DFT results

Task: estimate the r2SCAN result for rhombohedral MnPd2Al4 (space group R-3m) (remark: doubtful).
Answer: E_form -0.65 eV/atom

Task: estimate the optB88-vdW result for orthorhombic Cs3NbSe2Te2 (space group Fmm2) (remark: doubtful: it includes the strain energy of another functional's geometry).
Answer: E_form -1.09 eV/atom

Task: estimate the vdW-DF-C09 result for triclinic Ag2CdGeSe2Te2 (space group P1) (remark: doubtful: it includes the strain energy of another functional's geometry).
Answer: E_form -0.03 eV/atom

Q: What does LDA give for triclinic C4H24Cl2N8NiO8S4 (space group P-1) (remark: doubtful: it includes the strain energy of another functional's geometry)?
A: The E_form is -0.59 eV/atom.

Task: estimate the OFR2 result for tetragonal Ni3Sn (space group I4/mmm).
Answer: E_form -0.15 eV/atom
As measured, Ni3Sn (MgCd3 type, P63/mmc) has a formation enthalpy of -24.6 kcal/mol (298 K).

Q: What does MACE-MPA-0 (machine-learned potential) give for tetragonal Li2O (space group P42/mnm)?
A: The E_form is -1.86 eV/atom.
Experimentally, Li2O (anti-fluorite, Fm-3m) has a formation enthalpy of -142.6 kcal/mol (298 K).

Task: estimate the PET-OMat-S (machine-learned potential) result for orthorhombic Cd2SnSeTe2 (space group Immm).
Answer: E_form -0.34 eV/atom

Q: What does PBEsol give for tetragonal Pd5AuBi (space group P4/mmm)?
A: The E_form is -0.12 eV/atom.

Q: What does PET-MAD-S 1.6 (machine-learned potential) give for trigonal Cd5BeS3Se3 (space group P3m1)?
A: The E_form is -0.79 eV/atom.

Q: What does r2SCAN give for MnFe4 (space group C2/m) (remark: doubtful: it includes the strain energy of another functional's geometry)?
A: The E_form is 0.18 eV/atom.

Task: estimate the PET-OMat-S (machine-learned potential) result for Co4Cu3 (space group I4/mmm).
Answer: E_form 0.09 eV/atom

Task: estimate the MS-B86bl result for ZrNI (space group P4/nmm) (remark: doubtful: it includes the strain energy of another functional's geometry).
Answer: E_form -1.30 eV/atom

Q: What does SevenNet-l3i5 (machine-learned potential) give for rhombohedral ordered ScP0.8Sb0.2 (space group R-3m)?
A: The E_form is -1.39 eV/atom.

Q: What does r2SCAN give for orthorhombic Ca3FeN3 (space group Cmcm) (remark: doubtful: it includes the strain energy of another functional's geometry)?
A: The E_form is -0.93 eV/atom.

Task: estimate the PBEsol result for monoclinic SrPb2SnTe3S (space group Pm).
Answer: E_form -0.70 eV/atom

Task: estimate the r²SCAN+D3(BJ) result for orthorhombic C2H6ISb (space group Pbca).
Answer: E_form -0.20 eV/atom